## hafnon (hafnium silicate), hafnium-site vacancy neighboring the hydrogen interstitial, lowest-energy configuration for each charge state
DD-r²SCAN results
remark: not checked against measurements
relaxation volume (charge -1, Fermi level at the valence band top): 3.9 Å³
relaxation volume (charge -1, Fermi level at the conduction band bottom): 0.0 Å³
slope of the formation energy with tensile biaxial strain in the (001) plane (charge -1, Fermi level at the valence band top): -9 meV/%
slope of the formation energy with tensile strain under uniaxial stress along [100] (charge -1, Fermi level at the valence band top, minimum over orientations): -64 meV/%
slope of the formation energy with tensile strain under uniaxial stress along [100] (charge -1, Fermi level at the valence band top, maximum over orientations): 56 meV/%

## monoclinic hafnium oxide, palladium interstitial, most stable configuration on the diffusion path
r2SCAN meta-GGA results
remark: not checked against measurements
relaxation volume (charge 0): 9.9 Å³

## zinc-blende ZnS, phosphorus atom occupying a sulfur lattice site, lowest-energy configuration for each charge state
DD-r²SCAN results
remark: not checked against measurements
relaxation volume (charge 0): 3.3 Å³
slope of the formation energy with tensile biaxial strain in the (001) plane (charge 0): -13 meV/%
slope of the formation energy with tensile strain under uniaxial stress along [110] (charge 0, minimum over orientations): -21 meV/%
slope of the formation energy with tensile strain under uniaxial stress along [110] (charge 0, maximum over orientations): 7 meV/%

## C54 titanium disilicide in Fddd, #70, germanium atom occupying a silicon lattice site neighboring a silicon-site vacancy, most stable configuration on the diffusion path
DFT (PBEsol) results
remark: a rival form or path lies close; not checked against measurements
relaxation volume: 1.2 Å³

## cubic diamond (carbon), bromine interstitial, most stable configuration on the diffusion path
HSE06 hybrid DFT results
remark: depends on the cell's size; the same calculation in r2SCAN missed its lab check
relaxation volume (charge -1, Fermi level at the valence band top): 24.9 Å³
relaxation volume (charge -1, Fermi level at the conduction band bottom): 24.0 Å³

## aluminum nitride, antisite aluminum on the nitrogen sublattice, lowest-energy configuration for each charge state
DD-r²SCAN results
remark: not checked against measurements
relaxation volume (charge -1, Fermi level at the valence band top): 22.0 Å³
relaxation volume (charge -1, Fermi level at the conduction band bottom): 15.0 Å³
slope of the formation energy with tensile biaxial strain in the (001) plane (charge -1, Fermi level at the valence band top): -522 meV/%
slope of the formation energy with tensile strain under uniaxial stress along [100] (charge -1, Fermi level at the valence band top, minimum over orientations): -211 meV/%
slope of the formation energy with tensile strain under uniaxial stress along [100] (charge -1, Fermi level at the valence band top, maximum over orientations): -135 meV/%

## theta-copper dialuminide in I4/mcm, #140, nickel atom occupying a copper lattice site
RPBE results
remark: not checked against measurements
relaxation volume: -3.1 Å³
slope of the formation energy with tensile biaxial strain in the (001) plane: 21 meV/%
slope of the formation energy with tensile strain under uniaxial stress along [100]: 7 meV/%

## sinoite (disilicon dinitride oxide), copper atom occupying a silicon lattice site, lowest-energy configuration for each charge state
HSE06 hybrid DFT results
remark: not checked against measurements
relaxation volume (charge -2, Fermi level at the valence band top): 13.4 Å³
relaxation volume (charge -2, Fermi level at the conduction band bottom): -5.1 Å³

## Ag in Fm-3m, F migration by the interstitial mechanism, at the highest saddle for diffusion in three dimensions, F next to 4 Ag
r2SCAN meta-GGA results
remark: rough, from a coarse k-mesh
relaxation volume: 17.0 Å³

## monoclinic zirconia, germanium atom occupying a zirconium lattice site, lowest-energy configuration for each charge state
r2SCAN meta-GGA results
remark: not checked against measurements
relaxation volume (charge 0): -3.0 Å³
slope of the formation energy with tensile biaxial strain in the (001) plane (charge 0): 191 meV/%
slope of the formation energy with tensile strain under uniaxial stress along [100] (charge 0): 22 meV/%

## gallium nitride, germanium atom occupying a gallium lattice site, lowest-energy configuration for each charge state
DD-r²SCAN results
remark: not checked against measurements
relaxation volume (charge +1, Fermi level at the valence band top): -0.9 Å³
relaxation volume (charge +1, Fermi level at the conduction band bottom): 5.2 Å³
slope of the formation energy with tensile biaxial strain in the (001) plane (charge +1, Fermi level at the valence band top): -12 meV/%
slope of the formation energy with tensile strain under uniaxial stress along [100] (charge +1, Fermi level at the valence band top): -4 meV/%

## tetragonal titanium trialuminide in I4/mmm, #139, Ti_Al–Al_i complex, most stable of the geometries considered, tetragonal D0_22 (tI8) lattice
r2SCAN meta-GGA results
relaxation volume (108-site supercell): 26.1 Å³

## hexagonal La2O3 in P-3m1, F on O's site, in its lowest form at each charge
DD-r²SCAN results
remark: not checked against measurements
relaxation volume (charge +1, Fermi level at the valence band top): 2.3 Å³
relaxation volume (charge +1, Fermi level at the conduction band bottom): 2.8 Å³
slope of the formation energy with tensile biaxial strain in the (001) plane (charge +1, Fermi level at the valence band top): -32 meV/%
slope of the formation energy with tensile strain under uniaxial stress along [100] (charge +1, Fermi level at the valence band top): -6 meV/%

## magnesium oxide, sodium atom occupying a magnesium lattice site, lowest-energy configuration for each charge state
DD-r²SCAN results
remark: not checked against measurements
relaxation volume (charge 0): 6.0 Å³

## cubic nickel disilicide in Fm$\bar{3}$m, #225, scandium atom occupying a nickel lattice site
RPBE results
remark: not checked against measurements
relaxation volume: 21.9 Å³
slope of the formation energy with tensile biaxial strain in the (001) plane: -109 meV/%
slope of the formation energy with tensile strain under uniaxial stress along [100]: -32 meV/%

## 4H-silicon carbide in P6$_3$mc, #186, nitrogen atom occupying a carbon lattice site neighboring the fluorine interstitial, lowest-energy configuration for each charge state
DD-r²SCAN results
remark: the pair may not be bound; not checked against measurements
relaxation volume (charge +2, Fermi level at the valence band top): 6.9 Å³
relaxation volume (charge +2, Fermi level at the conduction band bottom): 7.9 Å³
slope of the formation energy with tensile biaxial strain in the (001) plane (charge +2, Fermi level at the valence band top): -81 meV/%
slope of the formation energy with tensile strain under uniaxial stress along [100] (charge +2, Fermi level at the valence band top, minimum over orientations): -34 meV/%
slope of the formation energy with tensile strain under uniaxial stress along [100] (charge +2, Fermi level at the valence band top, maximum over orientations): -29 meV/%